First-principles data

third transition state in the aqueous cleavage of the Mo-O bond of MoO2(OH)-OMoO2OH (a cluster model of MoO3) by two HF, 3 further explicit waters, etchant at 1 mol/L, its parts already together, a path on which the metal first binds the new group; at this point: H transfer; ωB97M-V/SMD//B3LYP-D4; WBI of the Mo–O bond to the leaving group 0.24; IAO partial charge of the central Mo 1.96 e; IAO atomic charge on the departing O atom -0.83 e
first transition state of Mo-O bond breaking in the aqueous etching of MoO₃ by H₃PO₄ (modeled with the MoO₂(OH)-OMoO₂OH cluster), 3 further explicit waters, etchant at 1 mol/L, a path on which the metal first binds the new group; at this point: Mo-O forms; ωB97M-V/SMD//B3LYP-D4; WBI of the Mo–O bond to the leaving group 0.79; IAO partial charge of the central Mo 1.93 e; IAO atomic charge on the departing O atom -0.82 e; Mo-O WBO (bond being formed) 0.04
first transition state (TS1) in the aqueous reaction of Cl⁻ with MoO₂(OH)-OMoO₂OH (MoO₃ model cluster, Mo-O scission), 3 further explicit waters, etchant at 1 mol/L, a path on which the metal first binds the new group; at this point: Mo-Cl forms; ωB97M-V/SMD//B3LYP-D4; WBI of the Mo–O bond to the leaving group 0.79; IAO partial charge of the central Mo 1.91 e; IAO atomic charge on the departing O atom -0.83 e; Mo-Cl WBO (bond being formed) 0.10
second intermediate in the aqueous cleavage of the Mo-O bond of MoO2(OH)-OMoO2OH (a cluster model of MoO3) by acetic acid, 3 further explicit waters, etchant at 1 mol/L, a path on which the metal first binds the new group; at this point: with the bond whole and a new group other than water on the metal; ωB97M-V/SMD//B3LYP-D4; WBI of the Mo–O bond to the leaving group 0.52; IAO partial charge of the central Mo 1.89 e; IAO atomic charge on the departing O atom -0.79 e
second transition state in the aqueous cleavage of the Mo-O bond of MoO2(OH)-OMoO2OH (a cluster model of MoO3) by HO2⁻ (keeping its O-O bond), 3 further explicit waters, etchant at 1 mol/L, a path on which the metal first binds the new group; at this point: H transfer; ωB97M-V/SMD//B3LYP-D4; WBI of the Mo–O bond to the leaving group 0.59; IAO partial charge of the central Mo 1.90 e; IAO atomic charge on the departing O atom -0.87 e
the second transition state in the aqueous cleavage of the Mo-O bond of MoO2(OH)-OMoO2OH (a cluster model of MoO3) by HCl, 3 further explicit waters, etchant at 1 mol/L, its parts already together, a path on which the metal first binds the new group; at this point: H transfer; ωB97M-V/SMD//B3LYP-D4; WBI of the Mo–O bond to the leaving group 0.53; IAO partial charge of the central Mo 1.77 e; IAO atomic charge on the departing O atom -0.82 e
third transition state in the aqueous cleavage of the Mo-O bond of MoO2(OH)-OMoO2OH (a cluster model of MoO3) by H2O2 (keeping its O-O bond), 3 further explicit waters, etchant at 1 mol/L, a path on which the metal first binds the new group; at this point: Mo-O breaks; ωB97M-V/SMD//B3LYP-D4; WBI of the Mo–O bond to the leaving group 0.05; IAO partial charge of the central Mo 1.92 e; IAO atomic charge on the departing O atom -0.74 e
intermediate minimum along the reaction coordinate for Mo–O scission by H₃PO₄ in the water-solvated MoO₃ model cluster MoO₂(OH)-OMoO₂OH, 3 further explicit waters, etchant at 1 mol/L, a path on which the metal first binds the new group; at this point: with the bond whole and a new group other than water on the metal; ωB97M-V/SMD//B3LYP-D4; WBI of the Mo–O bond to the leaving group 0.91; IAO partial charge of the central Mo 1.97 e; IAO atomic charge on the departing O atom -0.80 e
second transition state in the aqueous cleavage of the Mo-O bond of MoO2(OH)-OMoO2OH (a cluster model of MoO3) by acetic acid, 3 further explicit waters, etchant at 1 mol/L, a path on which the metal first binds the new group; at this point: Mo-O forms; ωB97M-V/SMD//B3LYP-D4; WBI of the Mo–O bond to the leaving group 0.55; IAO partial charge of the central Mo 1.92 e; IAO atomic charge on the departing O atom -0.80 e
second TS of aqueous Mo–O bond scission by the HF/H₃O⁺ pair in MoO₂(OH)-OMoO₂OH (a molecular model of MoO₃), 3 further explicit waters, etchant at 1 mol/L, its parts already together, a path on which the metal first binds the new group; at this point: H transfer; ωB97M-V/SMD//B3LYP-D4; WBI of the Mo–O bond to the leaving group 0.21; IAO partial charge of the central Mo 1.93 e; IAO atomic charge on the departing O atom -0.80 e